Simulation summary

[r²SCAN] AgGeTaO₅ (C2/c): hydrostatic bulk modulus = 87.1 GPa
[r²SCAN] ScTi₃ (P6₃/mmc): hydrostatic bulk modulus = 87.9 GPa
[r²SCAN] Sr₆RuIr₂O₁₂ (C2/m): hydrostatic bulk modulus = 147 GPa
[r²SCAN] CaCu₂F₈ (I422): hydrostatic bulk modulus = 38.6 GPa